Task: estimate the DFT (r2SCAN) result for Gd3(BO3)2F3 [C2/c] (at 300 K).
Answer: frequency below which heat is carried (50%) 51 cm-1 and frequency below which heat is carried (90%) 235 cm-1